Calculated properties

Within PET-MAD-S 1.6 (machine-learned potential), BeHg2ZnTe4 (R3m) is found to have an elastic modulus C44 of 16.79 GPa, a Voigt-Reuss-Hill Poisson ratio ν_VRH of 0.316, a polycrystalline longitudinal sound velocity of 3.182 km/s, an aggregate shear-wave velocity V_S of 1.652 km/s and a Debye temperature (elastic) of 176.3 K.
Within GGA-PBEsol, La2Ir3CuZn4 (P-4m2) is found to have an elastic modulus C44 of 29.20 GPa, a Voigt-Reuss-Hill Poisson ratio ν_VRH of 0.392, a polycrystalline longitudinal sound velocity of 3.845 km/s, an aggregate shear-wave velocity V_S of 1.619 km/s and a Debye temperature (elastic) of 208.2 K.
Ti2Sb (P63/mmc) was studied in MACE-MPA-0 (machine-learned potential), where its elastic modulus C44 equals 19.73 GPa, its Voigt-Reuss-Hill Poisson ratio ν_VRH equals 0.354, its polycrystalline longitudinal sound velocity equals 5.229 km/s, its aggregate shear-wave velocity V_S equals 2.486 km/s and its Debye temperature (elastic) equals 317.6 K.
Within MACE-MPA-0 (machine-learned potential), LiNbS3 (R-3) is found to have an elastic modulus C44 of 14.01 GPa, a Voigt-Reuss-Hill Poisson ratio ν_VRH of 0.261, a polycrystalline longitudinal sound velocity of 4.068 km/s, an aggregate shear-wave velocity V_S of 2.314 km/s and a Debye temperature (elastic) of 282.2 K.
ordered K0.5Na0.5Sr0.5Ca0.5I3 (R3) was studied in MACE-MPA-0 (machine-learned potential), where its elastic modulus C44 equals 6.68 GPa, its Voigt-Reuss-Hill Poisson ratio ν_VRH equals 0.339, its polycrystalline longitudinal sound velocity equals 2.457 km/s, its aggregate shear-wave velocity V_S equals 1.213 km/s and its Debye temperature (elastic) equals 113.8 K.
Re3Pt12Ni (P4/mmm) was studied in PET-OMat-S (machine-learned potential), where its elastic modulus C44 equals 105.1 GPa, its Voigt-Reuss-Hill Poisson ratio ν_VRH equals 0.347, its polycrystalline longitudinal sound velocity equals 4.227 km/s, its aggregate shear-wave velocity V_S equals 2.045 km/s and its Debye temperature (elastic) equals 276.1 K.
Within PET-OMAD-S (machine-learned potential), CuInGa4Se8 (P-42m) is found to have an elastic modulus C44 of 28.11 GPa, a Voigt-Reuss-Hill Poisson ratio ν_VRH of 0.262, a polycrystalline longitudinal sound velocity of 3.609 km/s, an aggregate shear-wave velocity V_S of 2.048 km/s and a Debye temperature (elastic) of 235.3 K.
Within r²SCAN, ordered Mg0.25Hg0.75S (P-43m) is found to have an elastic modulus C44 of 23.63 GPa, a Voigt-Reuss-Hill Poisson ratio ν_VRH of 0.377, a polycrystalline longitudinal sound velocity of 3.577 km/s, an aggregate shear-wave velocity V_S of 1.590 km/s and a Debye temperature (elastic) of 182.3 K.